Calculated properties

WGe2SiO8 (space group Immm, No. 71), -2.4% (001) biaxial strain; PBE; DOS near EF (about ±0.4 eV) 0.234 states/eV per atom; energy difference ΔE with respect to the unstrained lattice 21.23 meV atom⁻¹; mean biaxial stress (tension positive) -14.56 GPa
Nb2ZrHfO8 (space group Pmm2, No. 25); BLYP; DOS near EF (about ±0.4 eV) 0.493 states/eV per atom
pyrite-type Bi2Pt; PW91; DOS near EF (about ±0.4 eV) 0.384 states/eV per atom
Sn4Si4C5Ge3 (space group P3m1), at 3 GPa; r2SCAN+rVV10; DOS near EF (about ±0.4 eV) 0.138 states/eV per atom
Al2BaSi2 (space group Pnma, No. 62); r2SCAN; DOS near EF (about ±0.4 eV) 0.092 states/eV per atom
ScB5P6 (space group Amm2), on the lattice of AlB5P6; vdW-DF-cx; DOS near EF (about ±0.4 eV) 0.167 states/eV per atom
WGeSi (space group Cm), -0.8% uniaxial strain along [001]; PBEsol; DOS near EF (about ±0.4 eV) 0.195 states/eV per atom; energy difference ΔE with respect to the unstrained lattice 1.150 meV atom⁻¹; axial stress under uniaxial loading (tensile positive) -3.251 GPa
ordered Sn0.5Ge0.5 (space group Pm, No. 6); rSCAN; DOS near EF (about ±0.4 eV) 0.057 states/eV per atom
Mn2PBr (space group Cm, No. 8), ε_[100] = +2%, uniaxial; r2SCAN; DOS near EF (about ±0.4 eV) 0.207 states/eV per atom; largest single-site spin moment (m_max) 3.980 μB
Mo4ZrHfN6 (space group R3, No. 146), -1.6% (0001) biaxial strain; PBE; DOS near EF (about ±0.4 eV) 0.390 states/eV per atom; energy difference ΔE with respect to the unstrained lattice 10.85 meV atom⁻¹; mean biaxial stress (tension positive) -10.20 GPa
Pt3Rh6TaTi2 (space group Pmm2, No. 25); AM05; DOS near EF (about ±0.4 eV) 0.575 states/eV per atom
WTa2HfC4 (space group R3m, No. 160), -3% (0001) biaxial strain; r2SCAN; DOS near EF (about ±0.4 eV) 0.283 states/eV per atom; energy difference ΔE with respect to the unstrained lattice 43.47 meV atom⁻¹; mean biaxial stress (tension positive) -21.28 GPa
ZnAuMn2 (space group P4/mmm, No. 123); PBE; DOS near EF (about ±0.4 eV) 0.598 states/eV per atom; largest single-site spin moment (m_max) 3.523 μB
Nb2CN (space group P4/mmm, No. 123); r2SCAN (remark: doubtful); DOS near EF (about ±0.4 eV) 0.457 states/eV per atom
Hf4S2Se3Te3 (space group P3m1, No. 156); r2SCAN; DOS near EF (about ±0.4 eV) 0.148 states/eV per atom
monoclinic CoSb2, ε_[100] = +1.2%, uniaxial; LDA; DOS near EF (about ±0.4 eV) 0.278 states/eV per atom
NiCo2Ru2Si10 (space group R3m, No. 160), +1% (0001) biaxial strain; PBEsol; DOS near EF (about ±0.4 eV) 0.360 states/eV per atom; energy difference ΔE with respect to the unstrained lattice 2.567 meV atom⁻¹; mean biaxial stress (tension positive) 2.988 GPa
SnAlTa6C4 (space group P-6m2, No. 187); PBEsol; DOS near EF (about ±0.4 eV) 0.344 states/eV per atom
MoWNb2S8 (space group Cm, No. 8), -3.6% (100) biaxial strain; GFN1-xTB (tight binding); DOS near EF (about ±0.4 eV) 0.622 states/eV per atom
V2WC3 (space group P-62c); LAK; DOS near EF (about ±0.4 eV) 0.766 states/eV per atom
GaFe3Ti2 (space group P63/mmc, No. 194); revTPSS (remark: doubtful); DOS near EF (about ±0.4 eV) 0.693 states/eV per atom; spin polarization P close to the Fermi level 7.27 %; largest single-site spin moment (m_max) 1.681 μB
TiV2NbO8 (space group Pm); r2SCAN; DOS near EF (about ±0.4 eV) 0.228 states/eV per atom; spin polarization P close to the Fermi level 69.08 %; largest single-site spin moment (m_max) 1.390 μB
VLi8O6 (space group R-3, No. 148), (0001) plane strained biaxially by +2.25%, remaining dimensions unchanged; PBE (remark: doubtful: the average over energy may be far from the value at the Fermi level itself, and can even change the other way); DOS near EF (about ±0.4 eV) 0.225 states/eV per atom
Pt8GeSi7 (space group Pm), +4.5% shear strain between [100] and [001]; WC; DOS near EF (about ±0.4 eV) 0.259 states/eV per atom